DFT results

When a gadolinium-on-calcium substitution (GdCa) in cubic monocalcium silicate perovskite (substituted fraction x = 1/8) is calculated with MS-B86bl (remark: doubtful), the net spin moment of the cell is 6.605 μB and the largest spin moment on one atom is 6.406 μB.